With DD-PBE0 on HSE06 geometries, we obtain for an As–Mn defect pair (AsN–MnGa) in wurtzite gallium nitride (P6<sub>3</sub>mc) (charge +2, spin 1, about C3v symmetry, nucleus: Ga with 4 N at 1.93 to 2.03 Å, 3.26 Å from the atom with the most spin, mean of 6 alike) a quadrupole coupling eQVzz/h of ⁶⁹Ga of 26.8 MHz and a net spin on the atom (in its Voronoi cell) of 0.006 electrons. Calculations on a C–Mg defect pair (CO–MgGa) in β-gallium oxide (charge +2, spin 1/2, on the O site with 3 Ga at a mean 1.91 Å and the Ga site with 6 O at a mean 2.00 Å, about C1 symmetry, nucleus: Ga with 5 O at 1.88 to 2.05 Å, 2.49 Å from the atom with the most spin) with DD-PBE0 on HSE06 geometries yield a quadrupole coupling eQVzz/h of ⁶⁹Ga of 26.2 MHz and a net spin on the atom (in its Voronoi cell) of 0.026 electrons.